DFT results

When the reaction O-H* + Hf(OtBu)4 → O-Hf(OtBu)3* + tBuOH (Hf(OtBu)4 = tetrakis(tert-butoxo)hafnium) at a full inhibitor layer of bis(dimethylamino)dimethylsilane (bound by SiMe2(NMe2)2 + H* → SiC4H12N* + C2H7N; 2.1 per nm²) on amorphous SiO2 with 4.1 OH/nm² (A = 1.45 nm² per cell) is calculated with r2SCAN+rVV10 (remark: not checked against measurements; crowded by its periodic images; one patch of a glass that a learned potential made; the slab has a lower form), the activation barrier relative to the adsorbed state is 1.58 eV.
When the reaction GeH3CH3(g) → GeH2CH3* + H* (dissociative adsorption) at the two atoms of one dimer (bare Si and bare Si) on clean Si(001)-2×1 (2.36 nm² cell) is calculated with HSE06-D3(BJ)//r2SCAN+rVV10 (remark: r2SCAN+rVV10 missed its lab check on barriers), the Ea from the adsorbed state is 0.32 eV, the transition state energy with respect to the isolated reactants is -0.41 eV and the barrier for the reverse reaction is 2.15 eV.